Calculated properties

AlGa2N3 in #119, -2.25% biaxial strain in the (110) plane
functional: PBEsol+D3(BJ)
strain energy E_s: 9.579 meV/atom
direction-averaged in-plane stress σ_ip (positive for tension): -6.429 GPa

Be3CdSe2Te2 in #160
functional: DFT-PBEsol
mean atomic volume: 22.1 Å³/atom

NbPtIn in F-43m
functional: QSGW
calculated energy gap: 0.92 eV

NiSnTe2 in #166
functional: mBEEF
remark: doubtful: it includes the strain energy of another functional's geometry
ΔE_f: -0.11 eV/atom

ClF6Na in #148
functional: DFT (r2SCAN)
remark: doubtful
electron effective mass m*: 2.07 m0

SrCuGe3 in I4mm
functional: rev-vdW-DF2
remark: without LO-TO splitting
maximum zone-center phonon frequency (no LO-TO splitting): 207 cm⁻¹

CaEu5Zn4Ga2 in I4/mmm
functional: DFT (r2SCAN)
B_0: 38 GPa

Cd2BiSbO6 in R-3, on the lattice of Zn2BiSbO6
functional: DFT (r2SCAN)
nearest-neighbor distance averaged over all atoms: 2.025 Å
mean distance d_avg of the 3 nearest atoms from the Cd site: 2.127 Å

Rh4Ru2Sc3Zr3 in #139
functional: hybrid DFT (HSE06)
electronic DOS in a window of about ±0.4 eV centered on the Fermi energy: 0.347 states/eV per atom

Rb3Al2GaBi3H3 in R3, +1% uniaxial strain along [1-100]
functional: SevenNet-0+D3(BJ) (machine-learned potential)
lowest optical phonon frequency at Γ (imaginary shown as negative): 42.64 cm⁻¹

Ti4ZnC2Sb in P-6m2
functional: DFT-PBEsol
electronic DOS in a window of about ±0.2 eV centered on the Fermi energy: 0.523 states/eV per atom
G_H: 80.17 GPa
VRH-averaged elastic modulus E: 201.5 GPa
single-crystal elastic constant C11: 262.2 GPa
single-crystal elastic constant C12: 100.5 GPa
single-crystal elastic constant C13: 72.09 GPa

Al4InIr5 in #123
functional: DFT (LDA)
calculated energy gap: 0.00 eV

Ga5HfZr2 in #107
functional: vdW-DF3-opt1
electronic DOS in a window of about ±0.2 eV centered on the Fermi energy: 0.445 states/eV per atom

CuLi2 in #139, on the lattice of Ag2Cu
functional: TM
electronic DOS in a window of about ±0.2 eV centered on the Fermi energy: 0.406 states/eV per atom
Fermi-surface average of v_F: 6.486 10⁵ m/s

2H-CuO2Sc in #194
functional: r2SCAN+D3(BJ)-ATM
remark: without LO-TO splitting
maximum zone-center phonon frequency (no LO-TO splitting): 752 cm⁻¹

BaO3Pd in #194
functional: r2SCAN+rVV10
electron effective mass m*: 1.02 m0